| crystal | space group | system | lab value | method | remark | result |
|---|---|---|---|---|---|---|
| NbRu2Al | P4/mmm | - | - | DFT-LDA | - | average DOS within approximately ±0.2 eV of the Fermi level 0.317 states/eV per atom; mean carrier speed at the Fermi energy 4.379 10⁵ m/s |
| MgMnMo₂N₄ | P3̄m1 | - | - | r²SCAN | - | average DOS within approximately ±0.2 eV of the Fermi level 0.248 states/eV per atom; spin polarization near EF -22.03 %; maximum local spin moment 2.701 μ_B |
| Pb4GeSeTe4 | R3m | (11-20) surface, 6.6 Å film | - | GGA-PBE | - | CBM depth below vacuum 4.1 eV |
| BN | - | sheet | - | PET-MAD-S 1.6 (machine-learned potential) | - | in-plane ⟨Y2D⟩ 246.7 N/m |
| Co₃NiSi₈ | Cmmm | neutral cobalt self-interstitial (Coᵢ), 24-atom supercell | - | GGA-PBEsol | - | average DOS within approximately ±0.4 eV of the Fermi level 0.281 states/eV per atom |
| Zr3CN | R3c | - | - | GGA-PBEsol | - | average DOS within approximately ±0.4 eV of the Fermi level 0.603 states/eV per atom |
| vacancy-ordered double perovskite Rb2TeBr6 | Fm-3m | K substituting for Rb, 1 in 8 | - | r2SCAN+D4 | doubtful: it includes the strain energy of another functional's geometry | substitution energy E_sub 0.2 eV |
| NiFe | R3̄m | (112̄0) slab, film 7.4 angstroms in thickness | - | GGA-PBEsol | - | surface formation energy 2.6 J m-2 |
| Ge₅Si | Imm2 | (010) slab, hydrogen-terminated film, 18.0 Å thick | - | HSE06@PBE | - | calculated bandgap energy 1.2 eV |
| Hf3SnS5Se2Te | Cm | - | - | GGA-PBE | - | average DOS within approximately ±0.4 eV of the Fermi level 0.232 states/eV per atom; ΔE_mix vs. Cm Sn₄S₅Se₂Te and Cm Hf₄S₅Se₂Te 35.93 meV per atom |
| Ga4TeSeS2 | P3m1 | neutral Ga vacancy (site 3 of 4), 32-atom cell | - | PBE+D3(BJ) | - | average outward displacement of the defect's nearest neighbors 0.042 Å; maximum atomic displacement in the host lattice 0.655 Å |
| hexagonal TiB₂ | - | - | formation enthalpy = -77.4 kcal/mol (298 K, oxygen bomb calorimetry) | GGA-PBEsol | - | formation energy from the elements -1.1 eV atom⁻¹ |
| epsilon-Cu₃Sn | Pmmn | (100) slab, film 6.3 angstroms in thickness | - | PBE+D3 | - | average DOS within approximately ±0.2 eV of the Fermi level 0.368 states/eV per atom |
| InAlN₂ | P3m1 | neutral missing aluminum atom (VAl) (site 1 of 3), 36-atom simulation cell, with respect to the elemental phases | - | GGA-PBE | doubtful: it includes the strain energy of another functional's geometry | defect formation enthalpy ΔHf 7.6 eV |
| Ti₂AgCu | P4mm | (110) slab, film 6.7 angstroms in thickness | - | EAM (force field) | - | surface formation energy 1.3 J m-2 |
| Pt₃Zn | - | (111) film, thickness ≈ 9 Å, Li substituted for the outermost Zn | - | GGA-PBE | - | average DOS within approximately ±0.2 eV of the Fermi level 0.963 states/eV per atom |